Q: What does DFT-LDA give for the polar Pca2₁ phase of Hf0.5Zr0.5O2 with 6.25 cat.% Sn (stress-free, one quasi-random Hf15Zr15Sn2O64 cell, uniform polarization reversal with oxygen crossing the cation planes, through Pbcm) (remark: the same calculation in r2SCAN+rVV10 missed its lab check; real films switch at far lower fields)?
A: The forward-switching intrinsic Ec, from the steepest gradient of the energy–polarization path is 15.8 MV/cm and the intrinsic Ec from the steepest slope of the path (backward) is 15.8 MV/cm.